formula & symmetry & case & theory & remark & result \\
\hline
amorphous indium gallium oxide with an atomic In:Ga ratio of 1:1 & - & O atom (bonded to 1 In and 2 Ga; 2.56 Å from the defect) at an O vacancy with one H 4.3 Å away (charge -1; as H on metal; the missing O was bonded to 1 In and 2 Ga; the metals nearest to the vacant site are Ga at 1.6 Å, Ga at 1.7 Å, In at 1.8 Å, Ga at 2.7 Å and Ga at 4.2 Å) & r²SCAN & not checked against measurements; a learned potential made the glass; metals trap two of the electrons, and in HSE06 such forms are almost never as stable as charge +1; without the cell's charged background, about 0.2 eV higher per unit of positive charge; with the core hole its sign may differ & initial-state O 1s binding-energy shift (relative to its element's mean in the defect-free film) -0.04 eV; initial-state O 1s binding-energy shift (relative to the same atom without the defect) -0.17 eV \\
H at an O vacancy site in amorphous In Al oxide with In and Al in the atomic ratio 2:1 & - & charge +1, with H bonded to Al at 1.88 Å, In at 1.91 Å, and 2.54 Å from the nearest O & r²SCAN & a learned potential made the glass; this method's wavenumbers just missed their lab check & highest harmonic wavenumber of H 1393 cm-1; Bader charge of H -0.59 e \\
tetragonal hafnium silicate & I4$_1$/amd & point defect $\mathrm{Sc_{Hf}}$, charge +1, spin 1, about C1 symmetry, nucleus: Hf with 8 O at 2.06 to 2.28 Å, 4.07 Å from the atom with the most spin & r2SCAN on HSE06 geometries & a lower, rearranged state exists & net spin on the atom (in its Voronoi cell) -0.012 electrons \\
zincblende gallium arsenide & - & $\mathrm{O_{As}}$-$\mathrm{Te_{As}}$, charge +1, spin 1/2, about C1 symmetry, nucleus: Te with 4 Ga at 2.67 to 2.74 Å, part of the defect, 4.58 Å from the atom with the most spin & HSE06 & this charge is never the stable one; the isotropic part lacks core polarization; in a test radical the isotropic part was over 25% off the all-electron value & isotropic ¹²⁵Te hyperfine coupling a -3.39 MHz; axial ¹²⁵Te hyperfine coupling b (A∥ = a + 2b) -8.60 MHz \\
β-Si3N4(10-10) with 4.5 NH2 and 4.5 NH per nm² & - & band of the symmetric C-H stretch of CH3 bonded to Si (3 modes per cell) at the reacting site after the step N-H* + SiMe3(NMe2) → N-SiMe3* + HNMe2, 1.3 nm² cell & PBEsol & such values missed their lab check in r2SCAN+rVV10; the product may have lower forms & harmonic wavenumber (intensity-weighted mean) 2944 cm-1 \\
Ga_Si defect near the interface between amorphous SiO$_2$ and the amorphous InGaZnO$_4$ beneath it & - & 0.3 Å into the amorphous SiO2 from interface 2, at a site bonded to 4 O & HSE06 & one site in one model; this method missed its lab check & transition level above valence band of amorphous InGaZnO4 (0/-1) 0.87 eV; transition level below conduction band of amorphous InGaZnO4 (0/-1) 1.75 eV; transition level above valence band of amorphous SiO2 (0/-1) 2.01 eV; transition level below conduction band of amorphous SiO2 (0/-1) 5.46 eV \\
cubic indium phosphide & F$\bar{4}$3m & point defect $\mathrm{P_{i}}$, charge -1, C2 symmetry & r²SCAN & may depend on the cell's size and k-points & bond length P-P (at the defect) 2.174 Å; net spin moment 0 μB \\
the aqueous cleavage of the In-O bond of In(OH)2(H2O)-OSi(OH)3 (a cluster model of a silicate of In) by H2O2 (keeping its O-O bond) & - & 3 further explicit waters, etchant at 1 mol/L, a path on which the metal first binds the new group & ωB97M-V/SMD//B3LYP-D4 & this method missed its lab check; a structure keeps a stray imaginary mode; the metal has fewer neighbors than in many solids, so may react far more easily than its film; the metal may hold too few waters; ωB97M-V's barriers on metals are below measured ones; forms with a further bridge, which can be much lower, were left out & gas-phase electronic part of the Gibbs energy barrier at 25 °C 45.9 kJ/mol; continuum solvation part of the Gibbs energy barrier at 25 °C -4.1 kJ/mol; zero-point part of the Gibbs energy barrier at 25 °C -1.6 kJ/mol; thermal enthalpy part of the Gibbs energy barrier at 25 °C -3.0 kJ/mol; entropic (-TΔS) part of the Gibbs energy barrier at 25 °C 5.6 kJ/mol \\
Ir_W in WSi$_2$(112) (tetragonal, Si-terminated, site depth 3.1 Å) & - & - & rev-vdW-DF2 & - & height of Ir above the clean surface's top atoms -3.22 Å; displacement of Ir from the lattice site 0.08 Å; distance from Ir to the nearest Si 2.56 Å; Bader charge of Ir -1.18 e; largest displacement of a host atom 0.18 Å \\
SiCl$_2$F* → SiCl$_2$* + F* on Si-terminated HfSi(210) (b < c < a) & - & - & rev-vdW-DF2 & not checked against measurements & reaction energy (each species adsorbed separately) 0.00 eV \\
fluorinated wurtzite ZnO(10-10), with 11.9 F per nm² & - & surface Zn atom (bonded to F and 2 O, and to Cl of the adsorbate; 1.0 Å below the adsorbate-free surface's top heavy atom) beside reacted SiCl4 (split into Cl3Si (on O) and Cl (on Zn)), coverage 0.75 per nm² & r2SCAN ΔSCF on r2SCAN+rVV10 geometries & its lab check passed, but had no case like this; the surface is metastable, as it has a lower form; other products may be lower & core-level Zn 2p3/2 binding-energy shift (relative to the substrate's own line) 0.71 eV; initial-state part of the Zn 2p3/2 shift (relative to the substrate's own line) 0.21 eV; final-state (screening) part of the Zn 2p3/2 shift (relative to the substrate's own line) 0.50 eV \\
C-doped Pca2₁ Hf$_{0.5}$Zr$_{0.5}$O$_2$ with C substituting on 1.56% of the anion sublattice and compensating O vacancies on 1.56% of O sites & - & stress-free, one quasi-random Hf16Zr16CO62 cell, single domain, axis 1 the long one and 3 along the polarization as counted from fluorite & LDA & not checked against measurements & elastic constant C11 397 GPa; elastic constant C22 418 GPa; elastic constant C33 412 GPa; elastic constant C23 146 GPa; elastic constant C13 135 GPa; elastic constant C12 165 GPa \\
amorphous In-Ga-Zn oxide (In:Ga:Zn = 3:1:1) & - & In atom (bonded to 5 O at 2.09 to 2.20 Å), defect-free, quenched sample 6 & LAK on r2SCAN geometries & such values missed their lab check, which had only other elements; a learned potential made the glass & quadrupole coupling C_Q of ¹¹⁵In 298 MHz \\
monoclinic hafnium oxide & P2$_1$/c & $\mathrm{Ca_{Hf}}$-$\mathrm{Va_{O}}$, on the O site with 3 Hf neighbours at a mean 2.08 Å, net spin 1 μB at charge -1 and 0 μB at charge -2, in a metastable form at charge -2 & r²SCAN & the host also self-traps holes; such values missed their lab check & emission width at 0 K (hole capture at charge -2) 0.47 eV \\
diffusion of Cl along the fcc Ir Σ5 (210)[001] symmetric tilt GB & - & - & RPBE & the same calculation in r2SCAN missed its lab check & segregation energy from its most stable site in bulk Ir (negative if bound) -2.00 eV \\
reaction Ru(EtCp)(dmpd)* → Ru(CH3C(CH)CHC(CH2)CH3)(EtCp)* + H* on Ru(10-15) precovered with 11.8 H per nm² & - & 1.69 nm² cell, dmpd: 2,4-dimethylpentadienyl & rev-vdW-DF2 & this method missed its lab check on clean surfaces' barriers & activation barrier from the adsorbed reactant 0.17 eV; energy of the transition state relative to the gas-phase reactant -2.64 eV; energy of the transition state less that on the clean surface, both relative to the gas 1.17 eV \\
Ge(100)-(2×1), with one H on each dimer atom & - & reaction Ge-H* + AlCl3 → Ge-AlCl2* + HCl (ligand exchange on a hydrogen-ended surface), 1.28 nm² cell & rev-vdW-DF2//r2SCAN+rVV10 & not checked against measurements; a higher saddle may lie on the way; other bonds change too & activation barrier (from the adsorbed state) 1.24 eV; transition-state energy (relative to the separated reactants) 0.45 eV; reverse barrier (from the adsorbed products) 0.35 eV; overall barrier (largest rise from any state to a later one, desorption included) 1.43 eV \\
O$_2$/F-covered GaN(0001), 3 F per 4 top Ga & - & coverage 0.95 per nm², intact & rev-vdW-DF2//r2SCAN+rVV10 & not checked against measurements; the slab has an unscreened polarization field & adsorption energy (negative if bound) -0.09 eV \\
amorphous indium gallium oxide with an atomic In:Ga ratio of 2:1 & - & O atom (bonded to 2 In and 2 Ga; 3.94 Å from the defect) at interstitial H (charge -1; as H on metal; nearest metals In at 1.7 Å, Ga at 2.6 Å, In at 2.8 Å, In at 3.0 Å and In at 3.4 Å) & r²SCAN & such values missed their lab check; a learned potential made the glass; usually not the lowest form at this charge; includes a lasting rearrangement of the glass; the sign means little, as η is near 1 & quadrupole coupling C_Q of ¹⁷O -1.73 MHz; field-gradient asymmetry η 0.97 \\
gaseous CoOI2 & - & name: diiodooxocobalt & G0W0@ωB97X-D3(BJ)//ωB97X-D3(BJ) & not checked against measurements; a ground state's spin is unsure & binding energy of occupied level 7 (counted from the highest, with levels of like energy grouped) 10.7 eV; binding energy of occupied level 8 (counted from the highest, with levels of like energy grouped) 10.8 eV; binding energy of occupied level 9 (counted from the highest, with levels of like energy grouped) 10.9 eV; binding energy of occupied level 10 (counted from the highest, with levels of like energy grouped) 11.4 eV; binding energy of occupied level 11 (counted from the highest, with levels of like energy grouped) 11.6 eV; binding energy of occupied level 12 (counted from the highest, with levels of like energy grouped) 11.7 eV \\
polar orthorhombic (Pca21) HfO2 with Mg on 3.12% of the cation sites and Mo on 3.12% of the cation sites & - & stress-free, one quasi-random Hf30MgMoO64 cell, single domain, axis 1 the long one and 3 along the polarization as counted from fluorite & r2SCAN+rVV10 & not checked against measurements & piezoelectric constant e33 -1.47 C/m²; piezoelectric constant e31 -2.06 C/m²; piezoelectric constant e32 -1.58 C/m²; piezoelectric constant e15 -0.31 C/m²; piezoelectric constant e24 0.66 C/m² \\
amorphous gallium zinc oxide with an atomic Ga:Zn ratio of 1:2 & - & O atom (bonded to 4 Zn; 3.38 Å from the defect) at interstitial H (charge -1; as a hydroxyl; nearest metals Zn at 2.4 Å, Zn at 2.6 Å, Zn at 2.6 Å, Zn at 2.6 Å and Zn at 2.7 Å) & LAK on r2SCAN geometries & such values missed their lab check; a learned potential made the glass; metals trap two of the electrons, and in HSE06 such forms are almost never as stable as charge +1; includes a lasting rearrangement of the glass & quadrupole coupling C_Q of ¹⁷O 1.04 MHz \\
first intermediate in the cleavage of the Sn–O bond of the SnO$_2$ cluster model Sn(OH)$_3$-OSn(OH)$_3$ by HF$_2$⁻ in water & - & 6 further explicit waters, etchant at 1 mol/L, a path on which the metal first binds the new group; at this point: with the bond whole and a new group other than water on the metal & B3LYP-D4/C-PCM & - & Sn-O distance (bond to the leaving group) 2.112 Å; Sn-F distance (new bond) 2.039 Å; angle between the new bond and the bond to the leaving group 89 degrees \\
rutile tin dioxide & - & point defect $\mathrm{Pd_{Sn}}$, net spin 0 μB at charge 0 and 1 μB at charge -1 & DD-r2SCAN & such values missed their lab check & emission width at 0 K (hole capture at charge -1) 0.58 eV \\